Within DFT (PBEsol), potassium sodium titanium fluoride (KNaTiF6) (#149) (remark: without LO-TO splitting) is found to have a highest optical phonon frequency at Γ of 583 cm^-1.